{"compound": "Sn2Mo2S5Se3", "space_group": "Cm", "system": "sheet, 2 layers", "method": "r²SCAN+D3(BJ)-ATM", "remark": "doubtful", "conduction band minimum below the vacuum level [eV]": 5.1}
{"compound": "Ta4CdRh11", "space_group": "Ama2", "system": "far configuration", "method": "hybrid DFT (HSE06)", "remark": "doubtful: it includes the strain energy of another functional's geometry", "energy of the pair relative to the two isolated defects [eV]": 0.096}
{"compound": "Pd3PtZnCd", "space_group": "I4/mmm", "method": "r²SCAN+SOC", "V/N [Å³/atom]": 15}
{"compound": "AsS", "space_group": "P2_12_12_1", "system": "neutral sulfur self-interstitial (S_i), 32-atom supercell, As-rich conditions", "method": "rVV10", "defect formation energy [eV]": 0.1}
{"compound": "CaMnFeSi2", "space_group": "I-4m2", "system": "(100) surface, thickness t = 3.8 Å", "method": "DFT-PBEsol", "E_vac − E_F [eV]": 3.7}
{"compound": "Nb2Te", "space_group": "P4/nmm", "system": "two-dimensional (2D) nanosheet, 1 layer thick", "method": "r²SCAN+D3(BJ)", "electronic DOS in a window of about ±0.2 eV centered on the Fermi energy [states/eV per atom]": 0.689}
{"compound": "La5Cu2Bi", "space_group": "I4/mcm", "system": "calcium atom occupying a lanthanum lattice site (Ca_La) (12-fold site), on 1 of 20 sublattice sites", "method": "DFT-PBEsol", "remark": "doubtful: the cells may differ in a second way, such as a distortion that only some of them made, so their differences needn't come from the stated change", "electronic DOS in a window of about ±0.4 eV centered on the Fermi energy [states/eV per atom]": 1.186}
{"compound": "RuNi3Si8", "space_group": "Fmmm", "system": "neutral nickel self-interstitial (Ni_i), 24-site supercell, all Δμ = 0 relative to the elemental phases", "method": "PET-OMat-S (machine-learned potential)", "defect formation energy [eV]": -0.1}